Computed values

orthorhombic WYB4(010) (#55) (5.8 Å thin film) was studied in N12-SX (remark: doubtful: the k-mesh, or the interpolation on it, may be too coarse), where its electron work function equals 4.14 eV.
Within DFT-PBEsol, cubic AlPtTa(110) (#216) (10.6 Å thin film) (remark: doubtful) is found to have an electron work function of 4.38 eV.
Within rev-vdW-DF2, a freestanding sheet of trigonal germanium(II) iodide (#164) (N = 2 layers) is found to have an IP of 6.04 eV.
Neutral Vac_{Y} in tetragonal Au2YMg (#123) (32-atom host supercell, chemical potentials taken from the elemental phases) was studied in PET-OMat-S (machine-learned potential), where its formation enthalpy equals 1.74 eV.